{"compound": "K3 Np1 S6 Sn2", "space_group": "C2/m", "method": "r2SCAN+rVV10", "calculated Eg (with SOC) [eV]": 0.00}
{"compound": "Ga1 N2 S1 Sc4", "space_group": "P-6m2", "method": "DFT (r2SCAN)", "number of 2p electrons per nitrogen atom in filled states": 4.2, "occupied N 2p band centre relative to EF [eV]": -4.13, "number of 3p electrons per sulfur atom in filled states": 4.8, "occupied S 3p band centre relative to EF [eV]": -4.76}
{"compound": "SrAcTcN4", "space_group": "P21/m", "method": "hybrid DFT (HSE06)", "calculated direct band gap [eV]": 3.09, "calculated Eg (with SOC) [eV]": 2.96, "calculated minimum direct band gap with spin-orbit coupling [eV]": 3.09}
{"compound": "Cl8 Np1 Tl2 Y1", "space_group": "P2/m", "method": "r2SCAN+U", "mean atoms-in-molecules (AIM) basin volume for Tl [Å3]": 33.1, "mean atoms-in-molecules (AIM) basin volume for Y [Å3]": 14.2, "mean atoms-in-molecules (AIM) basin volume for Np [Å3]": 21.7, "mean atoms-in-molecules (AIM) basin volume for Cl [Å3]": 35.6}
{"compound": "Nb3Pd2", "space_group": "I4/mmm", "method": "DFT (r2SCAN)", "number of 4d electrons per niobium atom in filled states": 4.2, "occupied Nb 4d band centre relative to EF [eV]": -2.06, "number of 4d electrons per palladium atom in filled states": 9.1, "occupied Pd 4d band centre relative to EF [eV]": -3.67}
{"compound": "FeAsP", "space_group": "P21/c", "method": "DFT (r2SCAN)", "mean atoms-in-molecules (AIM) basin volume for Fe [Å3]": 10.1, "mean atoms-in-molecules (AIM) basin volume for As [Å3]": 16.1, "mean atoms-in-molecules (AIM) basin volume for P [Å3]": 15.2}
{"compound": "Ca(BC4N4)2·3H2O", "space_group": "P-1", "method": "r2SCAN+rVV10", "elastic stiffness constant C44 [GPa]": 9.3, "elastic stiffness constant C55 [GPa]": 8.8, "elastic stiffness constant C66 [GPa]": 8.5, "elastic stiffness constant C14 [GPa]": 0.7, "elastic stiffness constant C15 [GPa]": -4.8, "elastic stiffness constant C16 [GPa]": -1.8}
{"compound": "SrV6O11", "space_group": "Cc", "method": "r2SCAN+U", "bulk elastic modulus [GPa]": 191}
{"compound": "As2 Ca1 Cu2 Eu1", "space_group": "P-3m1", "method": "hybrid DFT (HSE06)", "calculated energy gap for one spin direction [eV]": 0.53}
{"compound": "K1 Na2 Rb1 S2", "space_group": "P4mm", "method": "r2SCAN+SOC", "SOC-induced valence-band spin splitting [meV]": 0.00, "spin-orbit-induced spin splitting in the conduction band [meV]": 0.00}
{"compound": "Bi2(CO3)3", "space_group": "I213", "method": "r2SCAN shifted to the HSE06 gap+SOC", "refractive index extrapolated to infinite wavelength": 1.88, "ion-clamped dielectric constant": 3.55, "RI at 589 nm": 1.94, "Abbe value": 20, "direct absorption edge (α = 1 μm⁻¹) [eV]": 4.36, "calculated optical absorption onset relative to Eg [eV]": 0.06}
{"compound": "Ba2 Fe1 H1 O9 V2", "space_group": "P2_1/m", "method": "r2SCAN+U", "energy above hull (E_hull) [meV per atom]": 0.0, "calculated density [g/cc]": 4.66}
{"compound": "Ga1 In1 Se3", "space_group": "Cc", "method": "r2SCAN+rVV10", "calculated direct band gap [eV]": 1.28}
{"compound": "Ag3 Cu1 Pd12", "space_group": "P4/mmm", "method": "DFT (r2SCAN)", "mean atoms-in-molecules (AIM) basin volume for Pd [Å3]": 15.5, "mean atoms-in-molecules (AIM) basin volume for Cu [Å3]": 11.2, "mean atoms-in-molecules (AIM) basin volume for Ag [Å3]": 14.8}
{"compound": "Al3 Au4 La2 Sc1", "space_group": "P-4m2", "method": "DFT (r2SCAN)", "number of 5d electrons per gold atom in filled states": 9.5, "occupied Au 5d band centre relative to EF [eV]": -5.33, "number of 3p electrons per aluminum atom in filled states": 2.4, "occupied Al 3p band centre relative to EF [eV]": -2.73}
{"compound": "Cd2 Ge1 P4", "space_group": "Pnma", "method": "DFT (r2SCAN)", "c-axis hole mass mh,c [m_e]": 0.52, "a-axis hole effective mass [m_e]": 0.53, "mh* (∥ b) [m_e]": 1.4}
{"compound": "Tl4Mg3Cl10", "space_group": "I4/mmm", "method": "r2SCAN+rVV10", "energy above hull (E_hull) [meV per atom]": 14, "cohesive energy (E_coh) [eV atom⁻¹]": 3.41, "calculated density [g/cc]": 4.80, "DFT+SOC formation energy [eV atom⁻¹]": -1.716}
{"compound": "Cr1 Mn1 Rb2 S4", "space_group": "Fddd", "method": "r2SCAN+rVV10", "bulk modulus divided by modulus of rigidity": 2.00, "P-wave velocity VP [km/s]": 3.34, "sound velocity vT (shear mode) [km/s]": 1.83, "average elastic wave velocity vm [km/s]": 2.04, "Debye temp. [K]": 202, "minimum lattice contribution to the thermal conductivity [W/(m K)]": 0.43}
{"compound": "Ag1 Cu4 Sn1", "space_group": "F-43m", "method": "DFT (r2SCAN)", "plasma frequency [eV]": 6.71, "Fermi velocity vF (rms) [×10⁵ m/s]": 7.93, "ρλ [×10⁻¹⁶ Ω m²]": 9.34}
{"compound": "Fe1 O15 P5", "space_group": "P2_1/m", "method": "r2SCAN+U+rVV10", "EFG Vzz (Fe) [×10²¹ V/m²]": -1.70, "electric field gradient asymmetry η at the iron nucleus": 0.17}
{"compound": "Fe3 Mn2 O24 P6 Ti1", "space_group": "P1", "method": "r2SCAN+U", "nearest-neighbour P–O distance [Å]": 1.50, "nearest-neighbour Ti–O distance [Å]": 1.86, "nearest-neighbour Fe–O distance [Å]": 1.89, "nearest-neighbour Mn–O distance [Å]": 2.04}
{"compound": "As1 Ba1 Bi1 O6", "space_group": "P312", "method": "DFT (r2SCAN)", "bulk elastic modulus [GPa]": 95}
{"compound": "Ir1 Rh3", "space_group": "I4/mmm", "method": "DFT (r2SCAN)", "reflectivity (450 nm) [%]": 78, "reflectivity (550 nm) [%]": 82, "reflectivity (633 nm) [%]": 81, "reflectivity (650 nm) [%]": 81}
{"compound": "Al1 Sb1 Te3", "space_group": "P2_1/m", "method": "r2SCAN+rVV10", "density of states at the Fermi level with spin-orbit coupling [per eV per atom]": 0.05}